Computed values

With optB86b-vdW, we obtain for BaPbTeIF (P4/nmm) a ΔH_f of -1.94 eV per atom. Calculations on GeSr₄Zn₂ (#62) with DFT (r2SCAN) yield a ΔH_f of -0.37 eV per atom. Calculations on AgBa₁₂Lu₂₂O₄₈Sc (#1) with DFT (r2SCAN) yield a ΔH_f of -3.42 eV per atom. With DFT (r2SCAN), we obtain for Eu₄Hf₁₃N₂₁ (#12) a ΔH_f of -1.81 eV per atom. With r2SCAN+rVV10, we obtain for Ir₃ScSnTe₂Zr₂ (#8) a ΔH_f of -0.99 eV per atom. Calculations on O₁₂Tl₄Zr₃ (#2) with DFT (r2SCAN) yield a ΔH_f of -2.12 eV per atom. With r2SCAN+rVV10, we obtain for BeP₂Sn (#115) a ΔH_f of -0.28 eV per atom. Calculations on N₁₀Si₃Y₆ (#167) with DFT (r2SCAN) yield a ΔH_f of -1.16 eV per atom.